At the rev-vdW-DF2 level, CH3C(O)2CC(CH2)O adsorbed on Mo(111) shows a shortest bond from adsorbate C to surface Mo of 2.16 Å, a shortest bond from adsorbate O to surface Mo of 1.99 Å, a longest C-C bond length within the adsorbate of 1.53 Å and a longest C-O bond length within the adsorbate of 1.47 Å.